Computed values

CuIn$_2$PSe$_2$ (I$\bar{4}$m2, tetragonal); r²SCAN+rVV10; electron band mass: 0.04 mₑ
Bi$_2$P$_4$O$_{13}$ (C2/c, monoclinic); DFT (r2SCAN); electron band mass: 1.50 mₑ
K$_2$PdF$_5$ (P4/mmm, tetragonal); DFT (r2SCAN); electron band mass: 1.60 mₑ
BaCo(SeO$_4$)$_2$ (R$\bar{3}$, rhombohedral); r²SCAN+U; electron band mass: 0.55 mₑ
PMN (Cm, monoclinic); DFT (r2SCAN); electron band mass: 1.20 mₑ
K$_5$Se$_3$ (I4/m, tetragonal); r²SCAN+rVV10; electron band mass: 0.44 mₑ
C$_{30}$H$_{40}$S$_8$ (P$\bar{1}$, triclinic); r²SCAN+rVV10; electron band mass: 6.70 mₑ
Ca$_2$(PO$_4$)Br (Pbcm, orthorhombic); DFT (r2SCAN); electron band mass: 0.51 mₑ
KScH$_2$As$_2$O$_8$ (C2/c, monoclinic); DFT (r2SCAN); electron band mass: 0.60 mₑ
Cu$_2$NiO$_3$ (Pmmn, orthorhombic); r²SCAN+U; electron band mass: 3.30 mₑ
Cs3Rb(O2)4 (I-42m); r²SCAN+rVV10; electron band mass: 26.00 mₑ
CuTaO3 (C2/m); DFT (r2SCAN); electron band mass: 4.10 mₑ
NaPmTe$_2$ (R$\bar{3}$m, rhombohedral); r²SCAN+rVV10; electron band mass: 0.44 mₑ
RbLiPuO3 (P21/m); DFT (r2SCAN); electron band mass: 14.00 mₑ
BaAlRuO6 (P312); DFT (r2SCAN); electron band mass: 5.90 mₑ
K$_3$Ca$_2$BiO$_6$ (C2/m, monoclinic); DFT (r2SCAN); electron band mass: 0.64 mₑ